Calculated properties

La4SiZn [F-43m, cubic] | DFT-r2SCAN | net moment: 0.21 μB/atom